First-principles data

According to PET-OMat-S (machine-learned potential), GaAl4N2P3 [R3m, rhombohedral] has a min. optical phonon freq. at Γ (imag. as negative) of 67.39 cm^-1.
According to PET-MAD-S 1.6 (machine-learned potential), Sr2Zn3Ga4Si [P-4m2, tetragonal] has a min. optical phonon freq. at Γ (imag. as negative) of -42.84 cm^-1.
At the r2SCAN meta-GGA level, Rh2CoBi [I4/mmm, tetragonal] shows a min. optical phonon freq. at Γ (imag. as negative) of 90.53 cm^-1.
At the SG4 level, Ta2Cd [Fmmm] shows a min. optical phonon freq. at Γ (imag. as negative) of 60.78 cm^-1.
According to SevenNet-0 (machine-learned potential), VMoCo8 [P4/m, tetragonal] has a min. optical phonon freq. at Γ (imag. as negative) of 123.8 cm^-1.
According to HSE06 hybrid DFT, Cr7Ge [Pm-3] has a min. optical phonon freq. at Γ (imag. as negative) of 149.0 cm^-1.
According to PET-OMat-S (machine-learned potential), WCu4 [R-3m, rhombohedral] has a min. optical phonon freq. at Γ (imag. as negative) of 60.88 cm^-1.
At the PET-OMat-S (machine-learned potential) level, FePd2Ni [I4/mmm, tetragonal] shows a min. optical phonon freq. at Γ (imag. as negative) of 125.9 cm^-1.
At the r2SCAN meta-GGA level, Tl2MgH4 [I4/mmm, tetragonal] shows a min. optical phonon freq. at Γ (imag. as negative) of -151.6 cm^-1.
At the PET-OMat-S (machine-learned potential) level, V3Nb5 [P4/mmm, tetragonal] shows a min. optical phonon freq. at Γ (imag. as negative) of -37.64 cm^-1.
According to PET-OMat-S (machine-learned potential), Ca2InBi5 [I4/mmm, tetragonal] has a min. optical phonon freq. at Γ (imag. as negative) of 37.66 cm^-1.
According to MACE-MPA-0 (machine-learned potential), Nb2PtAl3 [R-3m, rhombohedral] has a min. optical phonon freq. at Γ (imag. as negative) of 49.83 cm^-1.
According to PET-OMat-S (machine-learned potential), Mg3Sn2S2Te3 [R3m] has a min. optical phonon freq. at Γ (imag. as negative) of 29.87 cm^-1.
At the PET-MAD-S 1.6 (machine-learned potential) level, ordered Ta0.75Nb0.25 [Cmcm, orthorhombic] shows a min. optical phonon freq. at Γ (imag. as negative) of 78.34 cm^-1.
According to SOGGA11, InAl4P4As [Imm2] has a min. optical phonon freq. at Γ (imag. as negative) of 42.17 cm^-1.
According to MACE-MPA-0 (machine-learned potential), In2PSb [P-4m2] has a min. optical phonon freq. at Γ (imag. as negative) of 33.14 cm^-1.
According to DFT (PBEsol), Ir6Cu3AlIn2 [C2/m] has a min. optical phonon freq. at Γ (imag. as negative) of 40.79 cm^-1.
At the optB88-vdW level, Al3AsSeS2 [Cm, monoclinic] shows a min. optical phonon freq. at Γ (imag. as negative) of -264.5 cm^-1.
According to EAM (force field), Ti2TaMo [P4/mmm, tetragonal] has a min. optical phonon freq. at Γ (imag. as negative) of 127.7 cm^-1.
At the SevenNet-l3i5 (machine-learned potential) level, MnCoGe [I4mm, tetragonal] (remark: doubtful: it relaxed to a cell whose proportions differ from the given one's by over 8%) shows a min. optical phonon freq. at Γ (imag. as negative) of 141.7 cm^-1.
At the HSE06 hybrid DFT level, C4H12I4N2 [P-1] (at 1.5 GPa) shows a min. optical phonon freq. at Γ (imag. as negative) of 43.22 cm^-1.
At the PET-MAD-S 1.6 (machine-learned potential) level, SnZn4SeTe4 [I4/mmm] shows a min. optical phonon freq. at Γ (imag. as negative) of -60.26 cm^-1.
At the SevenNet-0 (machine-learned potential) level, Ca4Mn3Zn [Pmm2, orthorhombic] (remark: doubtful: it relaxed to a cell whose proportions differ from the given one's by over 8%) shows a min. optical phonon freq. at Γ (imag. as negative) of 53.43 cm^-1.
At the PET-OMat-S (machine-learned potential) level, Sc4SiS4 [Cc, monoclinic] shows a min. optical phonon freq. at Γ (imag. as negative) of 81.81 cm^-1.
According to DFT (PBEsol), alpha-Ta2C [P-3m1, trigonal] has a min. optical phonon freq. at Γ (imag. as negative) of 129.1 cm^-1.
According to EAM (force field), Ti2Fe7 [Fmmm, orthorhombic] has a min. optical phonon freq. at Γ (imag. as negative) of 112.4 cm^-1.
According to DFT (PBEsol), Ni2AuCuSn4 [P-3m1] has a min. optical phonon freq. at Γ (imag. as negative) of 68.61 cm^-1.
At the MACE-MPA-0 (machine-learned potential) level, Mg2SnZnO4 [P2/m, monoclinic] shows a min. optical phonon freq. at Γ (imag. as negative) of -66.19 cm^-1.
At the MACE-MPA-0 (machine-learned potential) level, Na4SrCO [P-6m2, hexagonal] shows a min. optical phonon freq. at Γ (imag. as negative) of -104.3 cm^-1.
According to rVV10, C5H5NO3 [Pnma, orthorhombic] (at 1 GPa) has a min. optical phonon freq. at Γ (imag. as negative) of -44.01 cm^-1.
According to DFT (PBEsol), Na2Al2As3 [P2_1/c, monoclinic] (-1.2% biaxial strain in the (010) plane) has a min. optical phonon freq. at Γ (imag. as negative) of 33.12 cm^-1.
At the vdW-DF-cx level, LaFI2 [R3m] shows a min. optical phonon freq. at Γ (imag. as negative) of 69.24 cm^-1.